Calculated properties

r2SCAN+rVV10 run on C2/m Al2O3(100) on P-6m2 WC(10-10) (remark: this method missed its lab check) finished: electronic permittivity of the film along the normal = 3.02
r2SCAN+rVV10 run on film of fluorite CaF2(111) on cubic CoSi2(111) (remark: this method missed its lab check) finished: electronic permittivity of the film along the normal = 2.21
r2SCAN+rVV10 run on film of cubic C(100) on cubic VN(100) (remark: carriers leaked into the film; this method missed its lab check) finished: electronic permittivity of the film along the normal = 5.82
r2SCAN+rVV10 run on film of tetragonal LaOF(001) on fcc Pt(100) (remark: this method missed its lab check) finished: electronic permittivity of the film along the normal = 3.15
r2SCAN+rVV10 run on film of cubic ZrO2(111) on 1L-SnS2 (remark: this method missed its lab check) finished: electronic permittivity of the film along the normal = 5.34
r2SCAN+rVV10 run on film of trigonal La2O3(0001) on cubic ZrN(100) (remark: this method missed its lab check) finished: electronic permittivity of the film along the normal = 4.42
r2SCAN+rVV10 run on film of monoclinic HfZrO4(102) on fcc Au(111) (remark: this method missed its lab check) finished: electronic permittivity of the film along the normal = 4.87
r2SCAN+rVV10 run on film of cubic BaZrO3(100) on fcc Ag(100) (remark: this method missed its lab check) finished: electronic permittivity of the film along the normal = 4.51